First-principles data

wurtzite GaN in P6_3mc, No. 186, N_i–B_Ga pair, charge +2, spin 1/2, about Cs symmetry, nucleus: N with 1 B at 1.46 Å and 3 Ga at 1.94 to 2.07 Å, 2.41 Å from the atom with the most spin; PBEsol on HSE06 geometries; isotropic ¹⁴N hyperfine coupling a: 6.23 MHz; axial ¹⁴N hyperfine coupling b (A∥ = a + 2b): 1.36 MHz; quadrupole coupling eQVzz/h of ¹⁴N: -1.15 MHz; net spin on the atom (in its Voronoi cell): 0.024 electrons
wet-etch step in which liquid water breaks the SiH2-Si bond on a Si(100)-like edge of the H-capped Si10 cage, adduct-free direct route in pure H₂O, 3 explicit waters in addition to the reactants; ωB97M-V/SMD//B3LYP-D4 (remark: this method missed its lab check); electronic energy of the reactant complex relative to the separated reactants: -22.9 kJ/mol; electronic energy of the intermediate relative to the separated reactants (with the bond broken and a new group on the center): 60.0 kJ/mol; electronic energy of the second transition state relative to the separated reactants (2 H transfers): 79.3 kJ/mol; electronic energy of the product complex relative to the separated reactants: -65.1 kJ/mol
tetragonal perovskite BaTiO3, Mo_Ba; HSE06 hybrid DFT (remark: the perfect host is probably unstable at 0 K; less sure for a partly filled d or f shell; the host's gap is unsure); transition level above valence band (+4/+3): 1.76 eV; transition level below conduction band (+4/+3): 1.61 eV; transition level above valence band (+3/+2): 2.11 eV; transition level below conduction band (+3/+2): 1.26 eV
Lu2Ni2Al in Immm, No. 71, relaxed using the r2SCAN functional, a the shortest axis and c the longest; r2SCAN meta-GGA; ballistic conductance per area (across the (001) plane): 0.522 ×10¹⁵ S/m²; ballistic conductance per area (across the (100) plane): 0.675 ×10¹⁵ S/m²; ballistic conductance per area (across the (010) plane): 0.355 ×10¹⁵ S/m²; ballistic conductance per area (across the (110) plane): 0.597 ×10¹⁵ S/m²; ballistic conductance per area (across the (101) plane): 0.686 ×10¹⁵ S/m²; ballistic conductance per area (across the (011) plane): 0.416 ×10¹⁵ S/m²
alpha-quartz SiO2 in P3_221, No. 154, F_O–Al_Si pair, charge +1, spin 1/2, about C1 symmetry, nucleus: O with 2 Si at 1.60 to 1.63 Å, 2.53 Å from the atom with the most spin; HSE06 hybrid DFT (remark: HSE06, which gave the structure, may spread the hole too far); principal ¹⁷O hyperfine value (smallest in size): 4.29 MHz; principal ¹⁷O hyperfine value (middle in size): 4.39 MHz; principal ¹⁷O hyperfine value (largest in size): -41.3 MHz; core-polarization part of the isotropic ¹⁷O hyperfine coupling: 12.6 MHz
otherwise H-terminated Si(111), band of the symmetric Si-H stretch of SiH3 bonded to Si (one mode per cell) at the reacting site after the step SiH4(g) → SiH3* + H* (at two neighbouring top atoms (bare Si and bare Si)), cell covering 1.2 square nanometres; r²SCAN+rVV10 (remark: the product may have lower forms); mean length of the stretching bonds: 1.485 Å; Cartesian force constant between the bond's two atoms (along the bond): 16.6 eV/Å²
reaction CCH2CH2CCCH2CHC* + O* → CCH2CH2CCCHCHC* + OH* on the Ir(111) surface; harmonic transition-state theory on rev-vdW-DF2 (remark: this method missed its lab check on barriers; a much lower path may exist); log10 of the forward rate constant in s⁻¹ (200 °C, per site at unit coverages): -0.7; log10 of the forward rate constant in s⁻¹ (300 °C, per site at unit coverages): 1.8; log10 of the forward rate constant in s⁻¹ (400 °C, per site at unit coverages): 3.6; log10 of the backward rate constant in s⁻¹ (300 °C, per site at unit coverages): 3.8
reaction Rh(acac)(CO)2* → Rh(CH3C(O)CC(CH3)O)(CO)2* + H* on Al/Rh-terminated RhAl(110), acac: acetylacetonate; harmonic transition-state theory on rev-vdW-DF2 (remark: this method missed its lab check on barriers; further bonds break past the saddle); log10 of the forward rate constant in s⁻¹ (200 °C): 11.8; log10 of the forward rate constant in s⁻¹ (300 °C): 12.2; log10 of the forward rate constant in s⁻¹ (400 °C): 12.5; log10 of the backward rate constant in s⁻¹ (300 °C, per site at unit coverages): 6.9; log10 of the reaction probability per collision from the gas (300 °C): 0.0
diamond-cubic Ge, Mn_i; r²SCAN with HSE06 band edges (remark: a lower state may be missing; this method missed its lab check); lowest stable charge: 0.00 e
a-InGaZnO (In:Ga:Zn = 1:1:2), O atom (bonded to 1 In and 3 Zn; to 1 Ga and 2 Zn without the defect; 2.38 Å from the defect) at interstitial H (charge -1; as a hydroxyl; nearest metals Zn at 2.4 Å, Zn at 2.5 Å, In at 2.7 Å, Zn at 2.8 Å and Zn at 3.3 Å); HSE06 on r²SCAN geometries (remark: such values missed their lab check; a learned potential made the glass; metals trap two of the electrons, and in HSE06 such forms are almost never as stable as charge +1; includes a lasting rearrangement of the glass); quadrupole coupling C_Q of ¹⁷O: 1.70 MHz
Al(CH2CHCH2)(C2H5)2 adsorbed on IrAl(110) exposing both Al and Ir atoms; rev-vdW-DF2; zero-point energy change on adsorption: 0.04 eV; net Bader charge on the adsorbate: 0.21 e; work function change on adsorption (one adsorbate per 1.02 nm²): -0.80 eV; highest harmonic wavenumber of the adsorbate: 3062 cm-1
gas-phase formation of MoBr3Cl and SiH2BrCl from MoBr4 and SiH2Cl2 via ligand exchange; ωB97M-V//ωB97X-D3(BJ); Eckart tunneling factor at the highest transition state (100 °C): 1; Eckart tunneling factor at the highest transition state (200 °C): 1; Eckart tunneling factor at the highest transition state (300 °C): 1; Eckart tunneling factor at the highest transition state (400 °C): 1
isolated neutral O–Tl atom pair, lowest electronic state found, relative to the separated-atom limit; scalar-relativistic r²SCAN (remark: not checked against measurements; lacks spin-orbit coupling, which matters here); interaction energy (0.8 Å apart): 195.7 eV; interaction energy (0.9 Å apart): 119.8 eV; interaction energy (1 Å apart): 73.85 eV; interaction energy (1.1 Å apart): 44.65 eV; interaction energy (1.2 Å apart): 25.92 eV; interaction energy (1.3 Å apart): 14.04 eV
antipolar Pbca-HfO2 with 3.12% of the host cations replaced by indium and 3.12% by niobium, fully relaxed Hf30InNbO64 supercell, one special quasi-random structure; DFT-LDA (remark: not checked against measurements); shortest edge of the pseudocubic cell: 4.948 Å; middle edge of the pseudocubic cell: 5.002 Å; longest edge of the pseudocubic cell: 5.176 Å
bare Cu(111), reaction TaCl5 → TaCl4* + Cl* at a full inhibitor layer of butanethiol (bound by BuSH → C4H9S* + ½ H2; 6.1 per nm²), less one molecule per cell,, 1.48 nm² cell; rev-vdW-DF2//r²SCAN+rVV10 (remark: not checked against measurements); transition-state energy (relative to the separated reactants): 0.61 eV; activation barrier (from the adsorbed state): 1.25 eV; shift of the transition-state energy by the inhibitor (inhibited less uninhibited surface, each at its best site): 1.37 eV; reaction energy (from the separated reactants to the adsorbed products): 0.51 eV
amorphous In-Ga-O with In:Ga = 1:2, Ga atom (bonded to 5 O; to 6 O without the defect; 3.65 Å from the defect) at interstitial H (charge -1; as a hydroxyl; nearest metals In at 2.6 Å, In at 2.7 Å, Ga at 2.9 Å, Ga at 3.0 Å and Ga at 3.2 Å); r2SCAN meta-GGA (remark: not checked against measurements; a learned potential made the glass; metals trap two of the electrons, and in HSE06 such forms are almost never as stable as charge +1; includes a lasting rearrangement of the glass; without the cell's charged background, about 0.2 eV higher per unit of positive charge; with the core hole its sign may differ); initial-state Ga 1s binding-energy shift (relative to its element's mean in the defect-free film): -0.34 eV; initial-state Ga 1s binding-energy shift (relative to the same atom without the defect): 0.06 eV